[LDA] HfTeSe₄ [#10], ultrathin sheet, layer count 4: IP = 5.78 eV
[HSE06] arsenic(III) oxide, Ge at the As position (Ge_As) (site 2 of 2) in a sheet, 1/8 substitution (remark: doubtful): IP = 6.47 eV
[LAK] barium azide [#11], (010) slab, 10.8 Å thin film: IP = 5.48 eV
[PBEsol+D3(BJ)] magnesium nitride [#167], (11-20) slab, 5.4 Å thin film: IP = 2.98 eV
[EV93] Al₂GeS [#122], (110) slab, 9.9 Å thin film: IP = 4.71 eV
[PBEsol] RhAsS [#198], (110) slab, 4.1 Å thin film: IP = 5.16 eV
[TPSS] HgTeSe2 [C2/m], sheet, 3 layers: IP = 4.93 eV
[HISS] Ge₆SiC [#8], (010) slab, 3.8 Å thin film: IP = 5.41 eV
[HSE06+D3(BJ)] TiS2 [R3m], sheet, 5 layers (remark: doubtful: this k-mesh is coarse for a metal): IP = 6.43 eV
[HSE12s] In2ZrF6 [C2/m], (010) surface, 3.9 Å film: IP = 7.54 eV
[vdW-DF-C09] Hf₂ZrSnS₈ [#6], ultrathin sheet, 1L nanosheet: IP = 6.57 eV
[r²SCAN+D3(BJ)+SOC] LuH₂O₂Cl [#11], (010) slab, 3.5 Å thin film: IP = 6.94 eV